HSE06 hybrid DFT gives a complex of gallium at the aluminum position and a copper interstitial in α-Al2O3 (R-3c) (charge 0, spin 1/2, about C3 symmetry, nucleus: O with 4 Al at 1.81 to 1.99 Å, 4.33 Å from the atom with the most spin, mean of 3 alike) (remark: this charge is never the stable one; the sign means little, as η is near 1) a quadrupolar coupling constant χ of oxygen-17 of -2.25 MHz and a quadrupolar asymmetry parameter η_Q of 0.97.
r2SCAN on HSE06 geometries predicts that a complex of magnesium at the titanium position and an oxygen monovacancy in rutile (TiO2) (charge +1, spin 1/2, about C1 symmetry, nucleus: O with 3 Ti at 1.93 to 2.14 Å, 2.58 Å from the atom with the most spin) (remark: this charge is never the stable one) has a quadrupolar coupling constant χ of oxygen-17 of -1.64 MHz and a local spin population from Voronoi analysis of 0.072 electrons.
HSE06 hybrid DFT predicts that a complex of aluminum at the hafnium position and titanium at the hafnium position in m-HfO2 (charge 0, spin 1/2, about C1 symmetry, nucleus: O with 1 Ti at 1.89 Å and 2 Hf at 2.12 to 2.21 Å, 2.65 Å from the atom with the most spin) (remark: a lower, rearranged state exists; the sign means little, as η is near 1) has a quadrupolar coupling constant χ of oxygen-17 of 1.98 MHz and a quadrupolar asymmetry parameter η_Q of 0.95.
DD-PBE0 on HSE06 geometries gives a complex of aluminum at the silicon position and an oxygen monovacancy in HfSiO4 (I4_1/amd) (charge 0, spin 1/2, about Cs symmetry, nucleus: O with 1 Al at 1.72 Å and 2 Hf at 2.11 to 2.13 Å, 1.72 Å from the atom with the most spin) (remark: the sign means little, as η is near 1) a quadrupolar coupling constant χ of oxygen-17 of -2.51 MHz.
r2SCAN on HSE06 geometries predicts that Co on La's site in hexagonal La2O3 (P-3m1) (charge -1, spin 3/2, about C3v symmetry, nucleus: O with 1 Co at 2.08 Å and 4 La at 2.33 to 3.24 Å, 2.08 Å from the atom with the most spin) has a quadrupolar coupling constant χ of oxygen-17 of -2.78 MHz and a local spin population from Voronoi analysis of 0.062 electrons.
r2SCAN on HSE06 geometries predicts that a complex of hafnium at the zirconium position and lanthanum at the zirconium position in monoclinic ZrO2 (P2_1/c) (charge 0, spin 1/2, about C1 symmetry, nucleus: O with 1 Hf at 2.04 Å, 1 O at 2.11 Å, 1 Zr at 2.12 Å and 1 La at 2.38 Å, with the most spin) (remark: a lower, rearranged state exists) has a quadrupolar coupling constant χ of oxygen-17 of -7.25 MHz and a local spin population from Voronoi analysis of 0.453 electrons.
r2SCAN on HSE06 geometries gives N on O's site next to a vacancy of O in cubic Y2O3 (Ia-3) (charge +2, spin 1/2, about C1 symmetry, nucleus: O with 4 Y at 2.16 to 2.35 Å, 3.13 Å from the atom with the most spin) a quadrupolar coupling constant χ of oxygen-17 of -1.08 MHz and a local spin population from Voronoi analysis of 0.012 electrons.
DD-PBE0 on HSE06 geometries gives a complex of oxygen at the phosphorus position and silicon at the gallium position in zinc-blende GaP (charge -1, spin 1/2, about C1 symmetry, nucleus: O with 1 Si at 1.60 Å and 1 Ga at 1.94 Å, part of the defect, 2.87 Å from the atom with the most spin) (remark: this charge is never the stable one) a quadrupolar coupling constant χ of oxygen-17 of -6.04 MHz and a local spin population from Voronoi analysis of 0.031 electrons.
r2SCAN on HSE06 geometries predicts that a complex of yttrium at the hafnium position and a hydrogen interstitial in ordered Hf0.5Zr0.5O2 (Pc) (polar orthorhombic phase, Hf and Zr in alternate (001) planes, charge +1, spin 1/2, about C1 symmetry, nucleus: O with 2 Zr at 2.06 to 2.36 Å, 1 Hf at 2.16 Å and 1 O at 2.34 Å, 2.34 Å from the atom with the most spin) has a quadrupolar coupling constant χ of oxygen-17 of -5.22 MHz and a local spin population from Voronoi analysis of 0.342 electrons.
DD-PBE0 on HSE06 geometries predicts that silver at the indium position in bixbyite In2O3 (Ia-3) (charge -1, spin 1/2, on the In site with 6 O at a mean 2.19 Å, about C2 symmetry, nucleus: O with 1 Ag at 2.12 Å and 3 In at 2.15 to 2.20 Å, 2.12 Å from the atom with the most spin, mean of 2 alike) (remark: the sign means little, as η is near 1) has a quadrupolar coupling constant χ of oxygen-17 of -1.93 MHz.
r2SCAN on HSE06 geometries predicts that a complex of gallium at the germanium position and silicon at the germanium position in argutite (GeO2) (charge 0, spin 1/2, about Cs symmetry, nucleus: O with 1 Si at 1.83 Å and 2 Ge at 1.92 Å, 2.51 Å from the atom with the most spin, mean of 2 alike) has a quadrupolar coupling constant χ of oxygen-17 of 6.44 MHz and a local spin population from Voronoi analysis of 0.068 electrons.
r2SCAN on HSE06 geometries predicts that a complex of tin at the silicon position and a sodium interstitial in α-quartz SiO2 (P3_221) (charge 0, spin 1/2, about C1 symmetry, nucleus: O with 1 Si at 1.59 Å, 1 Sn at 2.03 Å and 1 Na at 2.34 Å, 2.03 Å from the atom with the most spin) has a quadrupolar coupling constant χ of oxygen-17 of -4.34 MHz and a local spin population from Voronoi analysis of 0.020 electrons.